{"compound": "wurtzite AlN with 8.33% Sc on the cation sublattice", "system": "(0001) film, +1% biaxial strain, Al44Sc4N48 SQS cell, homogeneous polarization switching via the h-BN-like structure", "method": "PBEsol", "remark": "not checked against measurements", "ΔEsw (switching barrier) [meV per formula unit]": 266.1, "total energy change on polarization reversal with the dopant configuration frozen [meV per formula unit]": 0.0}
{"compound": "wurtzite ZnO with 33.3% Ca on the cation sublattice", "system": "σ = 0, Zn32Ca16O48 SQS (one configuration), lowest path found for P reversal of 48 f.u., no constraint on the path", "method": "LDA", "remark": "not checked against measurements", "ΔEsw (switching barrier) [meV per formula unit]": 36.3}